## Ag2HgSnSe3S [Cm]
BEEF-vdW results
energy of mixing from Ag2HgSnS4 and Ag2HgSnSe4 in the I-42m structure: 0.990 meV/atom